Calculated properties

compound, space group, case, method, remark, total spin moment per cell [μB], largest local magnetic moment (spin contribution) [μB]
NaMnO4, P21/c, "neutral Mn vacancy, 24-atom cell", revTPSS, "doubtful: the moment doesn't fit the electron count, so bands are partly filled on this k-mesh", 4.388, 0.753
MgZnGa4O8 (magnesium zinc gallium oxide), C2/m, "neutral vacant gallium site (6-fold site), 28 atoms per supercell", DFT (r2SCAN), -, 3, 0.555